*HCOOH → *CHOH + *O on CH₂CHCH₂*-precovered Ir(211), 1.8 CH₂CHCH₂* nm⁻², 1.09 nm² of surface per periodic cell by optB88-vdW//rev-vdW-DF2 (remark: the same calculation in rev-vdW-DF2 missed its lab check on clean surfaces' barriers; any barrier to entering the layer is left out) => apparent activation energy relative to the gas-phase reactant -0.42 eV
clean Re(0001), ordered monolayer of the amine C18H39N (R-NH2 → RNH2*, R = octadecyl), 1-molecule cell, 3.81 molecules/nm² by rev-vdW-DF2 (remark: this kind of calculation missed its lab check) => adlayer thickness from the outermost atom of the uncoated surface to that of the adsorbates, disregarding hydrogen 17.5 Å
gaseous InMe2(vinyl), name: dimethyl(vinyl)indium by G0W0@ωB97X-D3(BJ)//ωB97X-D3(BJ) (remark: not checked against measurements) => IE of occupied level 8, numbered from the top with degenerate levels merged 21.5 eV, IE of occupied level 9, numbered from the top with degenerate levels merged 23.5 eV, IE of occupied level 10, numbered from the top with degenerate levels merged 23.8 eV, IE of occupied level 11, numbered from the top with degenerate levels merged 24.0 eV, IE of occupied level 12, numbered from the top with degenerate levels merged 24.1 eV
layered hexagonal phase of Al₀.₇₅Sc₀.₂₅N containing zinc at 4.17% and zirconium at 4.17% of the cation sites, constrained to stay flat, zero stress, one Al₃₂Sc₁₂Zr₂Zn₂N₄₈ special quasirandom structure (SQS) by r2SCAN meta-GGA (remark: not checked against measurements) => E − Ewz 106.8 meV per formula unit
[Ag(C₅H₇O₂)(OH)]− in water, linear, singlet, ligand bound by 1 C; ligand, in any protonation state: acetylacetonate by ωB97M-V/SMD//B3LYP-D4 with 12 explicit outer waters => sum of IAO charges on the outer-shell water molecules -0.38 e
amorphous InGaO_x (In/Ga = 1/2), In atom (with a share of the trapped electrons; neighbours O at 2.10, 2.10 and 2.17 Å; nearest metal Ga at 2.50 Å; 4.76 Å from the defect) at interstitial H (charge -1; as a hydroxyl; nearest metals Ga at 2.3 Å, Ga at 2.4 Å, Ga at 2.6 Å, Ga at 3.0 Å and In at 3.3 Å) by r2SCAN meta-GGA (remark: such values missed their lab check, which had only other elements; a learned potential made the glass; metals trap two of the electrons, and in HSE06 such forms are almost never as stable as charge +1) => ¹¹⁵In NMR quadrupolar coupling parameter C_Q -416 MHz, electric-field-gradient (EFG) asymmetry η 0.62
added gallium atom in amorphous SiOₓ at x = 1.75, εF = Eg/2, referenced to the VBM by PBEsol on r2SCAN geometries (remark: not checked against measurements; the glass is a bond-switching model) => energetically favored charge state 1 e
Al₃Nb in I4/mmm, #139, vacancy-mediated ruthenium diffusion, from substitutional Ru on the Al sublattice plus an Al vacancy, the most stable pair having Ru on an Nb site by optB86b-vdW on r2SCAN geometries (remark: not checked against measurements; the host rearranges differently round the pair and the lone vacancy) => solute–vacancy binding energy (positive = attractive) -0.09 eV
SiHCl₂ on Si-terminated tetragonal WSi₂(112) with 14.5 preadsorbed Si atoms/nm², 1.24 nm² of surface per periodic cell by RPBE//rev-vdW-DF2 (remark: the same calculation in rev-vdW-DF2 missed its lab check on clean surfaces; an adsorbed state may be short-lived; the search may have missed a lower arrangement of the layer) => formation energy referenced to gas-phase HCl, SiH₄ and H₂ -1.84 eV, ΔE_ads relative to the clean surface (positive = weaker adsorption) 0.11 eV
bare (100)-oriented MgO surface, ordered monolayer of the phosphonic acid C10H6F17O3P (R-PO(OH)2 → RPO3H* + H*, R = 1H,1H,2H,2H-perfluorodecyl, H* on a surface anion), 2-molecule cell, 3.79 molecules/nm² by BEEF-vdW on rev-vdW-DF2 geometries (remark: not checked against measurements; protons moved, so the layer isn't quite the equation's product; the molecules pull a cation off the surface, and may etch it) => energy of reaction per attached molecule starting from the unfunctionalised substrate and the gas (negative if downhill) -3.06 eV
β-Si₃N₄(0001) surface with 6.0 NH₂/nm² and 6.0 NH/nm², reaction Ga-N-H* + BCl3 → Ga-N-BCl2* + HCl (next cycle's ligand exchange; following N-H* + GaMe3 → N-GaMe2* + CH4 and then N-GaMe2* + NH3 → N-GaMe(NH2)* + CH4 and then N-GaMe(NH2)* + NH3 → N-Ga(NH2)2* + CH4; the grafted Ga is bonded to one N and one NH2 of the surface), calculated in a cell of 1.50 square nanometers by r2SCAN+rVV10 => vacuum-aligned highest occupied eigenvalue of the slab in the final state without any gas-phase product -5.29 eV, E_LUMO − E_vac of the slab after reaction, with any gaseous byproduct removed -1.40 eV, μ_after − μ_before for the surface in this step (per cell, outward component, without any gaseous product) -0.68 e Å
argutite (GeO₂), palladium at the germanium position, charge -1, spin 1/2, about C2h symmetry, nucleus: Ge with 6 O at 1.86 to 1.92 Å, 3.43 Å from the atom with the most spin, mean of 2 alike by HSE06 hybrid DFT => CQ(⁷³Ge) 12.2 MHz, EFG asymmetry (Vxx − Vyy)/Vzz 0.26, net unpaired spin inside the atomic Voronoi polyhedron 0.001 electrons, local s-channel spin population (PAW-sphere projection) 0.001 electrons
Ni2Al3 in P-3m1, La migration by the vacancy mechanism, on Al's site, paired with a vacancy of Al, rich limits set by the pure elements or spontaneous vacancies, ignoring other compounds by PBEsol on r2SCAN geometries (remark: the same calculation in r2SCAN missed its lab check; diffusion in real samples may be far faster) => activation energy of diffusion with equilibrium vacancies, Ni-rich 1.84 eV, activation energy of diffusion with equilibrium vacancies, Al-rich 2.88 eV
4H-SiC in P6₃mc, #186, magnesium at the silicon position neighboring sulfur at the carbon position, 4H polytype, charge +1, spin 1/2, on the quasi-cubic site of C and the quasi-cubic site of Si, about C1 symmetry, nucleus: Si with 4 C at 1.87 to 1.91 Å, 1.87 Å from the atom with the most spin by DD-PBE0 on HSE06 geometries (remark: the isotropic part lacks core polarization) => ²⁹Si isotropic hyperfine coupling constant 21.2 MHz, axial component b of the ²⁹Si hyperfine tensor (A∥ = a + 2b) 0.25 MHz
IrSi in Pnma, Cr migration by the vacancy mechanism, on Ir's site, paired with a vacancy of Ir, axes b < a < c by optB86b-vdW on r2SCAN geometries (remark: not checked against measurements) => solute–vacancy binding energy (positive = attractive) 0.11 eV
zinc-blende GaAs in F-43m, N on As's site next to a vacancy of As, net spin 0 μB at charge +3 and 1 μB at charge +2 by HSE06 + one-dimensional multiphonon theory (remark: one charge is never the lowest (negative U); depends on where the coupling is taken; such values missed their lab check badly, and real capture can be far faster) => hole-capture cross section of the +2 charge state at 300 K, direct multiphonon process 5.2e-18 cm², hole-capture cross section of the +2 charge state at 150 K, direct multiphonon process 1.2e-18 cm², hole-capture cross section of the +2 charge state at 450 K, direct multiphonon process 8.5e-18 cm², direct multiphonon rate coefficient for hole capture at T = 300 K into the defect with initial charge q = +2 7.9e-11 cm³/s, apparent activation energy Eσ for hole capture at charge +2, from the cross-section near 300 K 0.04 eV
cubic Y₂O₃, zirconium at the yttrium position neighboring the oxygen self-interstitial, charge -2, C1 symmetry, atom: the defect's O, with 1 Zr, 3 Y and 6 O as neighbours by r2SCAN meta-GGA => Einstein frequency along the stiffest axis (all other atoms fixed) 551 cm^-1, single-atom vibrational frequency along the axis of intermediate stiffness with all other atoms frozen 502 cm^-1, ν̃_E (softest axis, all other atoms fixed) 419 cm^-1
ferroelectric orthorhombic HfO₂, magnesium at the hafnium position neighboring an oxygen vacancy, net charge +1, electron spin 1/2, host O site with 3 bonds to Hf averaging 2.10 Å, symmetry close to C1 by r2SCAN on HSE06 geometries (remark: this charge is never the stable one; the electron may be partly the host's own) => integrated spin density summed over all Hf sites -0.03 electrons, integrated spin density summed over all Mg sites 0.00 electrons, integrated spin density summed over all O sites 1.03 electrons
monolayer GaS on a polar monolayer of CuBiP2S6, √3×√3 on 1×1 cells, rotated by 30°, the polar layer strained to fit, the polar layer's dipole away from GaS, which lies on its side without the Cu by HSE06 on r2SCAN+rVV10 geometries (remark: not checked against measurements) => valence band maximum relative to the vacuum above (at 0.35 of the way from Γ to K in the supercell's folded zone) -6.620 eV, contribution of layer 1 from the bottom to the valence band maximum 55 %, contribution of layer 2 from the bottom to the valence band maximum 45 %, conduction band minimum relative to the vacuum above (at K in the supercell's folded zone) -3.818 eV, layer-resolved CBM weight (layer 1, numbered bottom to top) 97 %, layer-resolved CBM weight (layer 2, numbered bottom to top) 3 %
aqueous cleavage of the Si-P bond of SiH2(OH)-PH2 (a cluster model of phosphorus-doped silicon) by HF with H3O⁺, +3 explicit H2O, [preassociated etchant] = 1 M, direct path, no adduct, not the lowest found by r2SCAN-D4/SMD//B3LYP-D4 (remark: this method missed its lab check; rough, as a constrained structure stands in for a saddle) => largest free energy barrier at 25 °C measured from the reactants or any preceding minimum 59.8 kJ mol⁻¹
m-ZrO₂, arsenic at the oxygen position, 4-coordinate O site, mean O–Zr bond length 2.21 Å, spin-only moments 1 μB (charge +4) and 0 μB (charge +3) by r2SCAN meta-GGA (remark: it has rearranged away from the named sites; one charge is never the lowest (negative U); such values missed their lab check) => lattice relaxation energy in charge state +4, starting from the relaxed structure of charge state +3 0.77 eV, SHR in charge state +4, from the geometry of charge state +3 17, effective vibrational energy ħΩ of the charge +4 state along the +4/+3 configuration coordinate 35 meV, lattice relaxation energy in charge state +3, starting from the relaxed structure of charge state +4 0.81 eV, SHR in charge state +3, from the geometry of charge state +4 18, effective vibrational energy ħΩ of the charge +3 state along the +4/+3 configuration coordinate 36 meV
HfZrO4 in Pc, Sb on Hf's site, polar orthorhombic phase, Hf and Zr in alternate (001) planes, charge 0, spin 1/2, about C1 symmetry, nucleus: O with 2 Zr at 2.16 to 2.27 Å, 1 Sb at 2.17 Å and 1 Hf at 2.25 Å, 2.17 Å from the atom with the most spin by HSE06 hybrid DFT (remark: this charge is never the stable one) => p-projected spin magnetization within the atom's PAW sphere 0.094 electrons
thermal atomic layer deposition of Ni on Ni(111) using NiCl₂, CH₃CH₂I and H₂, pulsed in that order, doses: 10 Pa for 2 s then 100 Pa for 10 s then 100 Pa for 10 s, with 5 s purges by a mean-field microkinetic model on rev-vdW-DF2 (worse than guessing on published processes) (remark: this model missed its lab check; growth may be false or begin too cold, as the functionals may put it too far downhill; the precursor would condense; the film may be impure) => maximum deposition temperature within the ALD window, scanned from 50 to 400 °C 375 °C
clean 2×1-reconstructed Si(001) surface, band of the symmetric Si-Cl stretch of Cl bonded to Si (mixed with the Ge-Si stretch of Si bonded to three Cl and Ge; the higher in wavenumber of 2 such; one mode per cell) at the reacting site after the step SiHCl3(g) → SiCl3* + H* (at the two atoms of one dimer (bare Si and bare Ge)), cell covering 2.4 square nanometres by rev-vdW-DF2 (remark: the product may have lower forms) => harmonic frequency 489 cm^-1
CH₃CH₂I(ads) → CH₂CH₂I(ads) + H(ads) on Mo(110) at an O precoverage of 10.7 nm⁻², 1.12 nm² of surface per periodic cell by harmonic transition-state theory on rev-vdW-DF2 (remark: this method missed its lab check on clean surfaces' barriers; the layer rearranges into a higher form than its reference, and a lower one may exist; the layer rearranges into a lower form than its reference; the layer has a lower arrangement that the search missed; the barrier may be too high, as the path starts above the reactants' lowest state; further bonds break past the saddle) => log10 kb (s⁻¹ per site, unit coverages) at 300 °C 5.8
amorphous indium gallium zinc oxide with an atomic ratio of In:Ga:Zn = 2:3:1, O atom (bonded to 1 In and 2 Ga at 1.83 to 2.18 Å) (the lower in coupling of 2 such), pristine structure from quench run 7 by r2SCAN meta-GGA (remark: such values missed their lab check; a learned potential made the glass) => ¹⁷O quadrupolar coupling constant C_Q 3.05 MHz, electric-field-gradient (EFG) asymmetry η 0.12
aqueous cleavage of the Si-O bond of Si(OH)3-OAl(OH)3⁻ (a cluster model of a silicate of Al) by acid hydrolysis with H3O⁺, plus 3 explicit H2O, etchant conc. 1 M, proceeding associatively on a path other than the lowest found by r2SCAN-D4/SMD//B3LYP-D4 (remark: this method missed its lab check; the metal has fewer neighbors than in many solids, so may react far more easily than its film; the metal may hold too few waters; forms with a further bridge, which can be much lower, were left out) => largest free energy barrier at 25 °C measured from the reactants or any preceding minimum 79.1 kJ mol⁻¹
cleavage of the Si(OH)F-Si back bond (the Si-Si bond) by aqueous F⁻ and NH₄⁺ on an edge of a ten-atom Si cluster capped with H, representing a Si(100) face, 1 M pre-complexed etchant, +3 explicit H2O, associative route by LC-ωPBE-D3(BJ)/SMD//B3LYP-D4 (remark: this method missed its lab check; in ωB97M-V/SMD it lies below a neighboring minimum, so is no barrier from that side) => Gibbs free energy of the first transition state (Si-F bond formation) relative to the separated reactants at 25 °C 18.9 kJ mol⁻¹
reaction of adsorbed SiN(CH₃)₂ with adsorbed H to give adsorbed HN(CH₃)₂ and adsorbed Si on the (110) surface of CoSi₂ terminated by both Co and Si by harmonic transition-state theory on RPBE//rev-vdW-DF2 (remark: the saddle is only one stage's, and another may be higher; DFT didn't follow the whole path) => log10 k_fwd (s⁻¹ per site, unit coverages) at 200 °C 1.4, log10 k_fwd (s⁻¹ per site, unit coverages) at 300 °C 3.4, log10 k_fwd (s⁻¹ per site, unit coverages) at 400 °C 4.9, log10 kb (s⁻¹ per site, unit coverages) at 300 °C 9.3
Fe monomer on bare TiC(100) by RPBE (remark: the same calculation in r2SCAN+rVV10 missed its lab check on barriers) => adatom migration barrier for hopping in the most favorable direction 0.250 eV
amorphous indium gallium zinc oxide with an atomic ratio of In:Ga:Zn = 3:2:1, Ga atom (with a share of the trapped electrons; neighbours O at 1.87, 1.91 and 1.98 Å; nearest metal In at 2.68 Å; 1.53 Å from the defect) at an O vacancy (charge 0; the missing O was bonded to 2 In, 1 Ga and 1 Zn; nearest metals Ga at 1.5 Å, In at 2.1 Å, In at 2.6 Å, Zn at 2.9 Å and Zn at 3.0 Å) by r2SCAN meta-GGA (remark: such values missed their lab check; a learned potential made the glass) => ⁷¹Ga quadrupole coupling C_Q (eQV_zz/h) 21.1 MHz, electric-field-gradient (EFG) asymmetry η 0.46
amorphous phase of GeSe, one Ar atom, at one cell's bottleneck, in a ring of 11 Ge and 5 Se atoms, centred 1.83 Å from the nearest atom of the undisturbed glass, closest contact Ar to Se 3.00 Å by r2SCAN+rVV10 (remark: not checked against measurements; a learned potential made the glass; the top is approximate, as no saddle converged) => activation energy of permeability (peak of the lowest-barrier path across the glass, gas-phase reference) 1.47 eV, diffusion barrier (highest point on the lowest-barrier path through the glass, relative to the lowest-energy site) 1.30 eV, ZPE-corrected minus uncorrected permeation barrier 0.02 eV